Computed values

Formula, Symmetry, System, Functional, Result
K2Al2S3Te, C2, -, PBEsol+D3(BJ), calculated lowest direct band-gap energy E_dir 3.133 eV
monoclinic In2Ge2O7, -, -3.6% biaxial strain in the (100) plane, DFT (r2SCAN), strain energy Es 21.40 meV per atom; direction-averaged in-plane stress σip (positive for tension) -7.143 GPa